| Compound | Symmetry | Case | Method | Remark | Result |
|---|---|---|---|---|---|
| Cu<sub>2</sub>O<sub>2</sub>Pb | C2/c | temperature: 600, bands: hse06, carriers: holes, doping: 19 | perturbation theory (r2SCAN+U) | - | high-frequency dielectric constant used as input to AMSET 7.0 |
| N<sub>16</sub>W<sub>4</sub>Y<sub>7</sub>Zr | Pm | - | r²SCAN | - | net magnetic moment μ 0.0 μB per atom |
| O<sub>9</sub>Pb<sub>2</sub>Re<sub>2</sub> | P-1 | - | r²SCAN | - | formation energy from the elements -1.7 eV atom⁻¹ |
| Co<sub>2</sub>SnTeTi<sub>2</sub> | I-42d | (112) face, treated as non-magnetic | r2SCAN+rVV10 | may be polar | surface formation energy 2.0 J/m2 |
| InSe<sub>4</sub>TaTl<sub>2</sub> | I-42m | - | HSE | - | calculated direct gap E<sub>g</sub>^dir 2.26 eV |
| boron monosulfide | P2/m | - | HSE | - | calculated direct gap E<sub>g</sub>^dir 4.05 eV |
| ZrIBr | Cm | temperature: 300 | r2SCAN+rVV10 | - | lattice thermal conductivity along the most conductive direction at room temperature (BTE, r2SCAN) 13.27 W/(m K); average lattice thermal conductivity κ<sub>L</sub> at room temperature without isotope scattering (Boltzmann transport equation, r2SCAN) 8.39 W/(m K); four-phonon contribution to the total scattering rate of heat-carrying phonons at room temperature (BTE, r2SCAN) 2.7 %; r2SCAN BTE mean free path Λ<sub>50</sub> at 50% thermal conductivity accumulation at room temperature 74.2 nm; aa component of the lattice thermal conductivity tensor at room temperature (BTE with r2SCAN force constants) 1.08 W/(m K); κ<sub>L</sub> along b at room temperature (r2SCAN, phonon BTE) 13.27 W/(m K) |
| ScHf2Ir2PtSnBiTe | Cm | - | r²SCAN | - | formation energy from the elements -0.9 eV atom⁻¹ |